Computed values

## cubic intermetallic TaSn(001) (P2₁3, cubic), 8.1 Å thick
rMS-RPBEl results
vacuum work function: 4.05 eV